{"compound": "GeO₂", "system": "film with its surfaces parallel to the (001) planes, ~9 Å thick, outermost O replaced by Se", "method": "rev-vdW-DF2", "workfunction [eV]": 5.2}
{"compound": "TaMoCo₂ intermetallic", "space_group": "Pmmm", "system": "(110) surface plane, film 6.5 angstroms in thickness", "method": "DFT-r2SCAN", "workfunction [eV]": 4.9}